Simulation summary

crystal	space group	functional	result
Ge$_8$Ni$_7$	P2/m	r2SCAN meta-GGA	elastic constant C$_{11}$ 275 GPa; elastic constant C$_{12}$ 114 GPa; elastic constant C$_{13}$ 94.1 GPa; elastic constant C$_{22}$ 246 GPa; elastic constant C$_{23}$ 101 GPa; elastic constant C$_{33}$ 208 GPa
Cu$_5$Ga$_3$La$_2$	Ibam	r2SCAN meta-GGA	average Bader volume of La 21.9 Å^3; average Bader volume of Cu 16.5 Å^3; average Bader volume of Ga 18.0 Å^3